crystal	symmetry	system	functional	remark	substitution energy E_sub [eV]
MgC2	P42/mnm	Co substituting for Mg, 1 in 16	mBEEF	doubtful: it includes the strain energy of another functional's geometry	2.12
TiZrCN	R3m	F substituting for N, 1 in 7	BLYP	doubtful: it includes the strain energy of another functional's geometry	-1.04
rock-salt lead monotelluride	-	Ta_Pb, sublattice concentration 1/16	AM05	doubtful	3.28
LiNb3O8	Cm	Pb substituting for Li, 1 in 4	r2SCAN meta-GGA	-	3.23
L10 CoPt	P4/mmm	Au_Co, sublattice concentration 1/16	N12	doubtful: it includes the strain energy of another functional's geometry	0.79
CaMgSb	I4/mmm	Hf_Ca, sublattice concentration 1/18	r2SCAN meta-GGA	doubtful	2.08
CoGaGe	P4/nmm	Au substituting for Co, 1 in 8	MACE-MPA-0 (machine-learned potential)	-	1.37
Ca4TiN4	P-1	Bi substituting for Ti, 1 in 4	DFT-LDA	doubtful: it includes the strain energy of another functional's geometry	6.47
Sc3CoIn3Ge2	P31m	Al_Ge, sublattice concentration 1/6	DFT-LDA	doubtful: it includes the strain energy of another functional's geometry	0.52
Ti4SnSiN2	P-6m2	C_N, sublattice concentration 1/8	r2SCAN meta-GGA	-	1.32
Y4SiGeTe2	P2/m	Se_Te (site 1 of 2), sublattice concentration 1/8	PET-OMAD-S (machine-learned potential)	-	-0.66
Hf3Si2	P4/mbm	Pb_Hf (6-fold site), sublattice concentration 1/18	r2SCAN+SOC	doubtful: it includes the strain energy of another functional's geometry	3.94